Formula; Symmetry; System; Functional; Remark; Result
CSi; #216; stretched along [100] with all other stress components relaxed to a constant 2 GPa hydrostatic tension, stress and strain in excess of their hydrostatic values; RPBE; -; "tensile stress (true) at 1% extension 3.19 GPa; tensile stress (true) at 2.5% extension 8.10 GPa; tensile stress (true) at 5% extension 16.6 GPa; tensile stress (true) at 7.5% extension 25.2 GPa; tensile stress (true) at 10% extension 33.8 GPa; tensile stress (true) at 12.5% extension 42.1 GPa"
Ge; #227; ordered alloy with In substituting for 1 of 16 Ge atoms, neutral Ge₁₅In supercell, space group F4̄3m, uniaxial tension along [111], all other stress components relaxed; RPBE; -; "tensile stress (true) at 15% extension 9.37 GPa; tensile stress (true) at 16.2% extension 9.42 GPa; tensile stress (true) at 17.5% extension 9.31 GPa; tensile stress (true) at 18.8% extension 9.17 GPa; tensile stress (true) at 20% extension 8.84 GPa"
Ti2AlN; P63/mmc; MAX-phase structure, in tension along [2-1-10], other stresses relaxed; RPBE; -; "tensile stress (true) at 15% extension 24.4 GPa; tensile stress (true) at 17.5% extension 26.6 GPa"
W; #229; ordered alloy with Li substituting for 1 of 16 W atoms, neutral W₁₅Li supercell, space group Pm-3m, uniaxial tension along [100], transverse stresses relaxed; RPBE; -; "tensile stress (true) at 15% extension 24.1 GPa; tensile stress (true) at 16.2% extension 23.8 GPa; tensile stress (true) at 17.5% extension 23.0 GPa"
CdTe; #216; under uniaxial strain perpendicular to (110), in-plane lattice parameters fixed; GGA-PBEsol; -; "tensile stress (true) at 1.2% extension 0.76 GPa; tensile stress (true) at 3% extension 1.80 GPa; tensile stress (true) at 6% extension 3.41 GPa; tensile stress (true) at 9% extension 4.74 GPa; tensile stress (true) at 12% extension 5.78 GPa; tensile stress (true) at 15% extension 6.53 GPa"
AlN; #186; ordered alloy with Sn substituting for 1 of 8 Al atoms, Al₇SnN₈ on the wurtzite lattice, uncharged Cm cell, tensile loading in the [0001] direction, other stresses held at zero; r²SCAN; the cell distorts with no load, and only one orientation of that was followed; "tensile stress (true) at 1% extension 3.10 GPa; tensile stress (true) at 2.5% extension 7.76 GPa; tensile stress (true) at 5% extension 15.2 GPa; tensile stress (true) at 7.5% extension 22.1 GPa; tensile stress (true) at 10% extension 27.6 GPa; tensile stress (true) at 11.2% extension 29.0 GPa"
NNb; #225; stretched along [111] with all other stress components relaxed to a constant 4 GPa hydrostatic pressure, stress and strain in excess of their hydrostatic values; r²SCAN; in r2SCAN the structure is unstable, or nearly so, even before it's strained; tensile stress (true) at 60% extension 103.8 GPa
Al₂Pt; #225; CaF2-type, uniaxial tensile stress along [100] superimposed on a fixed hydrostatic pressure of 8 GPa, other stresses relaxed, stress and strain measured from the pressurized state; RPBE; past the first instability in r2SCAN; "tensile stress (true) at 40% extension 34.4 GPa; tensile stress (true) at 42.5% extension 36.1 GPa; tensile stress (true) at 45% extension 37.5 GPa; tensile stress (true) at 47.5% extension 38.6 GPa; tensile stress (true) at 50% extension 39.6 GPa; tensile stress (true) at 52.5% extension 40.2 GPa"
SrF2; Fm-3m; fluorite-type structure, in tension along [111], other stresses relaxed; r²SCAN; -; "tensile stress (true) at 15% extension 7.15 GPa; tensile stress (true) at 17.5% extension 7.10 GPa; tensile stress (true) at 20% extension 6.84 GPa"
Ru; #194; ordered alloy with Y substituting for 1 of 16 Ru atoms, neutral Ru₁₅Y supercell, space group P6̄m2, uniaxial tension along [0001], all other stress components relaxed; GGA-PBEsol; -; "tensile stress (true) at 15% extension 31.2 GPa; tensile stress (true) at 17.5% extension 31.0 GPa; tensile stress (true) at 20% extension 30.3 GPa"
CdS; #186; wurtzite-type, stretched along [101̄0] with transverse and shear stresses relaxed to zero; GGA-PBEsol; -; "tensile stress (true) at 15% extension 8.02 GPa; tensile stress (true) at 17.5% extension 9.02 GPa; tensile stress (true) at 20% extension 9.60 GPa; tensile stress (true) at 20.6% extension 9.63 GPa"
Al₃Sc; #221; L12 phase, under P = −2 GPa, tensile loading along [111], remaining stress components relaxed, stress and strain referred to the hydrostatic state; RPBE; -; "tensile stress (true) at 1% extension 1.43 GPa; tensile stress (true) at 2.5% extension 3.33 GPa; tensile stress (true) at 5% extension 5.91 GPa; tensile stress (true) at 7.5% extension 7.90 GPa; tensile stress (true) at 10% extension 9.44 GPa; tensile stress (true) at 12.5% extension 10.5 GPa"